Simulation summary

- (110)-oriented Ca1 Mo1 O5 Si1 surface (space group C2/c, no. 15), terminated by O over CaSiO: r2SCAN+U perpendicular relaxation of the outermost oxygen atoms away from the slab's central plane -0.37 Å
- (010)-oriented tin ditelluride surface (space group Pbca, no. 61), terminated by Te over Sn: r2SCAN+rVV10 perpendicular relaxation of the outermost tellurium atoms away from the slab's central plane -0.08 Å
- TbNi2B2 (space group C2/c), (101) surface, ending in NiB over Tb: r²SCAN perpendicular relaxation of the outermost boron atoms away from the slab's central plane -0.07 Å, perpendicular relaxation of the outermost nickel atoms away from the slab's central plane -0.10 Å
- (110)-oriented monobasic potassium phosphate surface (space group Fdd2, no. 43), terminated by H over HO2: r²SCAN perpendicular relaxation of the outermost hydrogen atoms away from the slab's central plane -0.07 Å
- (0001)-oriented Cu1 Sn3 Zr5 surface (space group P6_3/mcm, no. 193), terminated by half a plane of Zr2Cu over Zr3Sn3: r²SCAN perpendicular relaxation of the outermost zirconium atoms away from the slab's central plane -0.21 Å, perpendicular relaxation of the outermost copper atoms away from the slab's central plane -0.27 Å
- (0001)-oriented Al5 Ba3 surface (space group P6_3/mmc, no. 194), terminated by half a plane of Ba over Al: r²SCAN perpendicular relaxation of the outermost barium atoms away from the slab's central plane -0.69 Å
- (110)-oriented dicobalt carbide surface (space group Pnnm, no. 58), terminated by Co over Co and 2 C: r²SCAN perpendicular relaxation of the outermost cobalt atoms away from the slab's central plane 0.00 Å
- (111)-oriented Co1 O6 Sr2 Ta1 surface (space group Fm-3m, no. 225), terminated by half a plane of Co over SrO3: r2SCAN+U perpendicular relaxation of the outermost cobalt atoms away from the slab's central plane -0.42 Å